{"formula": "pristine W(110)", "case": "B atom (bonded to 4 H and B, and to 2 W of the surface) of intact adsorbed B2H6, surface coverage 0.88 nm⁻²", "xc": "PBEsol ΔSCF on r2SCAN+rVV10 geometries", "remark": "its lab check passed, but had no case like this; partly dissociated, with a bond stretched by over 18%; at best metastable, as a reacted form is lower", "core-level B 1s binding energy (from the Fermi level, calibrated to one measured line) [eV]": 190.61}
{"formula": "bare C54-TiSi2(001)", "case": "B atom (bonded to 3 Cl, and to Si of the surface) of intact adsorbed BCl3, coverage 0.64 per nm²", "xc": "PBEsol ΔSCF on r2SCAN+rVV10 geometries", "remark": "its lab check passed, but had no case like this; the thin slab distorts; the surface is metastable, as it has a lower form", "core-level B 1s binding energy (from the Fermi level, calibrated to one measured line) [eV]": 191.73}
{"formula": "TMS-functionalized α-cristobalite SiO2(101) with 2.4 O-TMS and 2.4 OH per nm²", "case": "B atom (in BCl2; bonded to 2 Cl, and to C of the surface) of reacted BCl3 (split into CH3BCl2 (with CH3 from the slab, with no bond to the surface) and Cl (on Si)), surface coverage 0.61 nm⁻²", "xc": "r2SCAN ΔSCF on r2SCAN+rVV10 geometries", "remark": "its lab check passed, but had no case like this; one of several forms of this termination; other products may be lower; less sure, as electrons probably drifted into a level that the hole pulls down", "core-level B 1s binding energy (from the vacuum level of the adsorbate-free surface, calibrated to one measured line) [eV]": 197.33}
{"formula": "pristine Rh(111)", "case": "B atom (bonded to 3 Cl, and to Rh of the surface) of intact adsorbed BCl3, surface coverage 1.01 nm⁻²", "xc": "PBEsol ΔSCF on r2SCAN+rVV10 geometries", "remark": "its lab check passed, but had no case like this; at best metastable, as a reacted form is lower", "core-level B 1s binding energy (from the Fermi level, calibrated to one measured line) [eV]": 191.14}
{"formula": "pristine Ir(111)", "case": "B atom (bonded to 3 Cl, and to Ir of the surface) of intact adsorbed BCl3, surface coverage 0.98 nm⁻²", "xc": "r2SCAN ΔSCF on r2SCAN+rVV10 geometries", "remark": "its lab check passed, but had no case like this; at best metastable, as a reacted form is lower", "core-level B 1s binding energy (from the Fermi level, calibrated to one measured line) [eV]": 190.79}
{"formula": "Si3N4 (amorphous, 4.3 NH2 + 4.3 NH per nm²)", "case": "B atom (bonded to 3 Cl, and to N of the surface) of intact adsorbed BCl3, surface coverage 0.86 nm⁻²", "xc": "PBEsol ΔSCF on r2SCAN+rVV10 geometries", "remark": "its lab check passed, but had no case like this; one small patch, and a learned potential made the glass; the surface is metastable, as it has a lower form", "core-level B 1s binding energy (from the vacuum level of the adsorbate-free surface, calibrated to one measured line) [eV]": 196.37}
{"formula": "hydroxylated m-ZrO2(-111) slab with 4.5 bridge-bonded OH per nm² of surface", "case": "B atom (in B2H6; bonded to 3 H, and to O of the surface) of reacted B2H6 (rearranged), surface coverage 0.75 nm⁻²", "xc": "HSE06 ΔSCF on r2SCAN+rVV10 geometries", "remark": "its lab check passed, but had no case like this; other products may be lower", "core-level B 1s binding energy (from the vacuum level of the adsorbate-free surface, calibrated to one measured line) [eV]": 195.09}
{"formula": "bare (110) face of RuAl", "case": "B atom (bonded to 3 H, and to 2 Ru and Al of the surface) of intact adsorbed BH3, surface coverage 1.00 nm⁻²", "xc": "PBEsol ΔSCF on r2SCAN+rVV10 geometries", "remark": "its lab check passed, but had no case like this; partly dissociated, with a bond stretched by over 18%", "core-level B 1s binding energy (from the Fermi level, calibrated to one measured line) [eV]": 189.11}
{"formula": "Si(100)-(2×1):H with H–Si–Si–H dimers", "case": "B atom (bonded to 4 H, and to Si of the surface) of intact adsorbed BH3, surface coverage 0.85 nm⁻²", "xc": "r2SCAN ΔSCF on r2SCAN+rVV10 geometries", "remark": "its lab check passed, but had no case like this", "core-level B 1s binding energy (from the vacuum level of the adsorbate-free surface, calibrated to one measured line) [eV]": 192.99}
{"formula": "Ru(0001) with one hcp-bound O atom per four top-layer Ru atoms (2×2 periodicity)", "case": "B atom (bonded to 3 F, and to O of the surface) of intact adsorbed BF3, surface coverage 0.99 nm⁻²", "xc": "r2SCAN ΔSCF on r2SCAN+rVV10 geometries", "remark": "its lab check passed, but had no case like this", "core-level B 1s binding energy (from the Fermi level, calibrated to one measured line) [eV]": 193.22}
{"formula": "pristine Mo(110)", "case": "B atom (bonded to 3 Cl, and to 3 Mo of the surface) of intact adsorbed BCl3, surface coverage 0.89 nm⁻²", "xc": "r2SCAN ΔSCF on r2SCAN+rVV10 geometries", "remark": "its lab check passed, but had no case like this; at best metastable, as a reacted form is lower", "core-level B 1s binding energy (from the Fermi level, calibrated to one measured line) [eV]": 191.70}
{"formula": "gaseous trimethoxyborane (B(OMe)3)", "case": "B atom (bonded to 3 O), isolated gas-phase molecule", "xc": "HSE06 ΔSCF on r2SCAN+rVV10 geometries", "core-level B 1s binding energy (from the vacuum level, calibrated to one measured line) [eV]": 197.75, "core-level B 1s binding-energy shift (relative to B bonded to 3 Cl in gaseous BCl3) [eV]": -2.23}
{"formula": "pristine Cu(111)", "case": "B atom (bonded to 3 H, and to 3 Cu of the surface) of intact adsorbed BH3, surface coverage 1.14 nm⁻²", "xc": "r2SCAN ΔSCF on r2SCAN+rVV10 geometries", "remark": "its lab check passed, but had no case like this", "core-level B 1s binding energy (from the Fermi level, calibrated to one measured line) [eV]": 187.78}
{"formula": "gaseous triethoxyborane (B(OEt)3)", "case": "B atom (bonded to 3 O), isolated gas-phase molecule", "xc": "r2SCAN ΔSCF on r2SCAN+rVV10 geometries", "core-level B 1s binding energy (from the vacuum level, calibrated to one measured line) [eV]": 197.60, "core-level B 1s binding-energy shift (relative to B bonded to 3 Cl in gaseous BCl3) [eV]": -2.38, "initial-state part of the B 1s shift (relative to B bonded to 3 Cl in gaseous BCl3) [eV]": -2.96, "final-state (screening) part of the B 1s shift (relative to B bonded to 3 Cl in gaseous BCl3) [eV]": 0.58}
{"formula": "bare (110) face of NiAl", "case": "B atom (bonded to 3 Cl, and to Ni of the surface) of intact adsorbed BCl3, surface coverage 1.08 nm⁻²", "xc": "RPBE ΔSCF on r2SCAN+rVV10 geometries", "remark": "its lab check passed, but had no case like this", "core-level B 1s binding energy (from the Fermi level, calibrated to one measured line) [eV]": 191.51}
{"formula": "bare m-HfO2(001) surface", "case": "B atom (in BCl2; bonded to 2 Cl, and to 2 O of the surface) of reacted BCl3 (split into BCl2 (on Hf and O) and Cl (on Hf)), surface coverage 0.95 nm⁻²", "xc": "HSE06 ΔSCF on r2SCAN+rVV10 geometries", "remark": "its lab check passed, but had no case like this; the surface is metastable, as it has a lower form; other products may be lower", "core-level B 1s binding energy (from the vacuum level of the adsorbate-free surface, calibrated to one measured line) [eV]": 198.40}
{"formula": "adsorbate-free (111) surface of CoSi2 with Si/Co/Si as its top three atomic layers", "case": "B atom (in B2H5; bonded to 3 H and B, and to Si and Co of the surface) of reacted B2H6 (split into B2H5 (on Co and Si) and H (on Co)), surface coverage 0.91 nm⁻²", "xc": "PBEsol ΔSCF on r2SCAN+rVV10 geometries", "remark": "its lab check passed, but had no case like this; other products may be lower", "core-level B 1s binding energy (from the Fermi level, calibrated to one measured line) [eV]": 189.92}